DFT results

FeCoNi2 (No. 160), 6 GPa / DFT-PBEsol / calculated VBM–CBM gap: 0.00 eV
orthorhombic tridymite (SiO2) (No. 20) / DFT-r2SCAN / conduction-band effective mass: 0.55 mₑ [lab value: SiO2 (amorphous): electron mass = 0.5 m_e (film, tunnelling effective mass, thermally grown thin oxide, Fowler-Nordheim tunnelling)]
NaMgBO3 (No. 15), uniaxially strained by +1% along [100] / PBE+D3(BJ) / reciprocal of the direction-averaged inverse hole effective mass: 1.581 mₑ
TiSi (Cmmm), -1% uniaxial strain along [100] / DFT-PBE (remark: without LO-TO splitting) / top zone-centre optical mode: 351 cm^-1
Fe5Mo3 (No. 229) / DFT-PBE / average volume per atom: 13.1 Å^3/atom
Rb4PCl (No. 187) / DFT-PBE / E_form: -0.69 eV/atom
TiTa3Co8 (No. 156), uniaxially strained by +0.75% along [0001] / DFT (LDA) / ⟨ε_⊥⟩: -0.201 %
zincblende BeSe (No. 216), uniaxially strained by -1% along [110] / DFT-PBEsol / theoretical density: 4.343 g cm⁻³ / average nearest-neighbor distance: 2.215 Å / d_min(Be–first shell): 2.215 Å / longest Be bond length in the first coordination shell: 2.223 Å / ⟨ε_⊥⟩: 0.211 % [lab value: unstrained BeSe (sphalerite, F-43m): density = 4.315 g/cm³]
KNbO2S (No. 99) / PW91 (remark: doubtful: it includes the strain energy of another functional's geometry) / E_form: -2.03 eV/atom
As3N5 (No. 44) / DFT-PBEsol / average volume per atom: 11.4 Å^3/atom
Co7NiP4 (No. 6) / DFT-PBE / lattice parameter along the a axis: 5.550 Å / b lattice parameter: 3.499 Å / lattice constant c: 6.587 Å / angle β between the conventional lattice vectors a and c: 90.30 degrees
Na2In2S3 (No. 12) / PET-MAD-S 1.6 (machine-learned potential) / incompressibility: 33 GPa
CsNbF6 (No. 148), uniaxially strained by -1% along [0001] / HSE06@PBE / calculated VBM–CBM gap: 8.24 eV
CdGeAs2 (Aem2), +0.8% biaxial strain in the (100) plane / DFT-r2SCAN / average volume per atom: 25.8 Å^3/atom
GeSiC2 (P3m1), on the lattice of SnSiC2 / HSE06@PBE / calculated minimum vertical band gap: 3.701 eV
BaSrHfPbO6 (No. 216) / LAK / E_form: -2.84 eV/atom